DFT results

Task: estimate the HSE06 result for the (311) surface of NbRh3 [Pm-3m] (7.0 Å film).
Answer: DOS near E_F (about ±0.2 eV) 0.565 states/eV per atom

Task: estimate the PBEsol result for hexagonal TiPdGe [P6_3mc].
Answer: DOS near E_F (about ±0.2 eV) 0.400 states/eV per atom, shear modulus (VRH average) 58.27 GPa, modulus of elasticity (Hill average) 154.8 GPa, elastic constant C11 271.7 GPa, elastic constant C12 154.1 GPa and elastic constant C13 100.7 GPa

Q: What does LDA give for the (0001) surface of IrAl3 [P63/mmc] (15.5 Å film)?
A: The DOS near E_F (about ±0.2 eV) is 0.485 states/eV per atom.

Task: estimate the HISS+SOC result for the (0001) surface of Au2Ga2Sb [P63/mmc] (6.4 Å film).
Answer: DOS near E_F (about ±0.2 eV) 0.308 states/eV per atom